Computed values

With optB88-vdW//rev-vdW-DF2, we obtain for H2 on Al-terminated RuAl(100) with 22.3 O atoms per nm² preadsorbed (in-plane cell area 1.07 nm²) (remark: the same calculation in rev-vdW-DF2 missed its lab check on clean surfaces; the surface itself rearranges; may include a further rebuilding of the surface) a surface binding energy of the adsorbate, Eb (negative if bound) of -0.08 eV and a change in E_ads with respect to the pristine surface (positive = less strongly bound) of -0.02 eV.
Calculations on a Cr atom occupying a Ti lattice site in anatase (TiO2) (M_tot = 1 μ_B at q = +1, M_tot = 2 μ_B at q = 0) with r2SCAN (remark: the host also self-traps holes; such energies were too low in their lab check) yield an Eem^vert (h⁺ capture, initial q = 0) of 0.16 eV and an E_opt (vertical), hole photoionization to the valence band from charge +1 of 1.97 eV.
With r2SCAN, we obtain for interstitial Ni in monoclinic HfO2 (P21/c) (in its lowest form at each charge) (remark: not checked against measurements) a (1+/0) defect level above the top of the valence band of 3.33 eV, a pressure coefficient of ε(+1/0) − EV of -7 meV/GPa and a linear pressure coefficient of E_CBM − ε(+1/0) of 12 meV/GPa.
With r2SCAN, we obtain for an O atom (bonded to 1 In, 1 Ga and 1 Zn; to 2 In, 1 Ga and 1 Zn without the defect; 3.37 Å from the defect) at an O vacancy holding two H (charge 0; as two H on metals; the missing O was bonded to 4 In; nearest metals In at 2.1 Å, In at 2.2 Å, In at 2.4 Å, In at 2.6 Å and In at 3.8 Å) in amorphous In-Ga-Zn oxide (In:Ga:Zn = 3:1:1) (remark: not checked against measurements; a learned potential made the glass; the structure isn't a minimum in HSE06; with the core hole its sign may differ) an initial-state oxygen 1s core-electron binding energy minus its mean value in the film without defects of -0.23 eV and a change in the atom's initial-state O 1s binding energy on introducing the defect of -0.07 eV.
Calculations on an O atom (bonded to 4 Al at 1.79 to 2.08 Å; 2.5 Å from the defect's centre; 2.9 Å into the amorphous Al2O3 from the interface) at an O vacancy (charge +2; 3.5 Å into the amorphous Al2O3 from the interface) in a stack of Al2O3 layer on the (001) surface of germanium with r2SCAN ΔSCF on HSE06 geometries (remark: atoms' shifts narrowly missed their lab check; one small model of the interface; includes a wider rearrangement of the stack) yield an O 1s CLS vs. mean BE inside defect-free a-Al2O3 of 1.34 eV.
Calculations on the reaction B-O-H* + ZnEt2 → B-O-ZnEt* + C2H6 (next cycle's ligand exchange; following O-H* + BCl3 → O-BCl2* + HCl and then O-BCl2* + H2O → O-BCl(OH)* + HCl and then O-BCl(OH)* + H2O → O-B(OH)2* + HCl; the grafted B is bonded to one O of the surface) on α-cristobalite SiO2(101) with a single-silanol surface concentration of 4.9 × 10¹⁴ cm⁻² (in-plane supercell area of 1.63 nm²) with transition-state theory on rev-vdW-DF2//r2SCAN+rVV10 (remark: r2SCAN+rVV10 missed its lab check on barriers) yield a common logarithm of the rate coefficient in s⁻¹ for reaction from the adsorbed state at T = 300 °C of 7.9 and a common logarithm of the rate coefficient in s⁻¹ for reaction from the adsorbed state at T = 400 °C of 8.5.
With optB86b-vdW, we obtain for a bilayer of GaSe-type Ga2SSe (Se-Ga-Ga-S from the bottom) on PtSe2 midway between AbC AbbA and AbC BccB stacking (stacking order: bottom → top, anions: uppercase, in-plane lattices: strained to match) (remark: not checked against measurements) a potential step (top vacuum minus bottom vacuum) of -109.8 mV.
Calculations on the gas-phase dissociative electron attachment e⁻ + triaz → CH3CHNNNCH(CH3)2 + CH3⁻ (parent molecule: the neutral radical of the 1,3-diisopropyltriazenido ligand) with CCSD(T)//ωB97X-D3(BJ) (remark: not checked against measurements) yield a thermochemical threshold Eth(0 K) of 1.04 eV.
Calculations on a Fe atom occupying a Ga lattice site complexed with a H interstitial defect in wurtzite GaN (P63mc) (total magnetization (μB): 5 for q = +1, 4 for q = 0, metastable minimum for q = +1) with HISS (remark: this method missed its lab check) yield a (1+/0) defect level above the top of the valence band of 1.14 eV and a donor ionization energy (1+/0) of 2.92 eV.
With PBEsol, we obtain for the band of the symmetric C-H stretch of CH2 bonded to C and Zn (mixed with the C-H stretch of CH3 bonded to C; one mode per cell) at the reacting site after the step ZnEt2 → ZnEt* + Et* on ruthenium(0001) carrying a quarter monolayer of oxygen in hcp hollows, (2×2) (in-plane cell area of 1.0 nm²) (remark: the product may have lower forms) a bond length averaged over the stretching bonds of 1.105 Å.
Calculations on cubic CdS (F-43m) (under uniaxial tension along [111], all other stress components relaxed) with r2SCAN yield a strain energy at 15% tensile strain of 123.5 meV per atom, a strain energy at 16.7% tensile strain of 149.8 meV per atom, a strain energy at 17.5% tensile strain of 162.8 meV per atom, a strain energy at 18.1% tensile strain of 172.6 meV per atom, a strain energy at 18.8% tensile strain of 182.2 meV per atom and a strain energy at 20% tensile strain of 200.2 meV per atom.
Calculations on the Fd-3m germanium host with magnesium impurities at 3.12% occupancy of the Ge site (1.4×10²¹ cm⁻³) (neutral dopants arranged periodically, fixed undoped r2SCAN cell, without spin-orbit interaction, Ec evaluated at L) with LAK on r2SCAN geometries (remark: not checked against measurements) yield a ratio of free-hole concentration to dopant concentration of 2.